First-principles data

* Ru3Ni3Co2Ge2Si6 (space group P1): DFT-HSE06 (remark: doubtful: it includes the strain energy of another functional's geometry) energy of mixing from CoNi3GeSi3 and CoRu3GeSi3 in the R3 structure -16.03 meV/atom